We ran r2SCAN on Co2ZrSnH6 (Amm2) and found that its density of states within about 0.2 eV of the Fermi level is 0.160 states/eV per atom, its spin polarisation near the Fermi level is 32.30 % and its largest spin moment on one atom is 1.395 μB.

When tantalum carbide (TaC) (P63/mmc) is calculated with PW91, the density of states within about 0.2 eV of the Fermi level is 0.439 states/eV per atom.

We ran PBEsol on TiGeSi (F222) (+3% [100] uniaxial strain) and found that its density of states within about 0.2 eV of the Fermi level is 0.347 states/eV per atom, its energy relative to the unstrained cell is 9.102 meV/atom and its uniaxial stress, positive in tension is 7.074 GPa.

When LiAg7 (Fm-3m) is calculated with RPBE, the density of states within about 0.2 eV of the Fermi level is 0.273 states/eV per atom.